With TPSS, we obtain for W3PdGe2Si3 (Fmm2) (remark: doubtful: it includes the strain energy of another functional's geometry) a mixing energy relative to WGeSi and WPdSi in the I4mm structure of 104.2 meV per atom.